Simulation summary

We ran r2SCAN meta-GGA on fcc Sn(110) (d_slab = 8.4 Å) and found that its average distance from each atom to its closest neighbor is 3.123 Å, its film thickness t from the outermost nuclear positions is 6.109 Å and its shortest nearest-neighbor distance is 3.054 Å.